Within PBEsol, a (0001)-oriented surface of CrSi2-type HfSn$_{2}$ (5.1 Å film) is found to have an average DOS within approximately ±0.2 eV of the Fermi level of 0.841 states/eV per atom. A (10$\bar{1}$1)-oriented surface of LaAu$_{2}$ (P6/mmm) (10.8 Å film) was studied in r2SCAN, where its mean nearest-neighbour distance equals 2.877 Å, its extent of the slab's atomic coordinates along the surface normal equals 8.732 Å and its closest atom–atom distance equals 2.748 Å.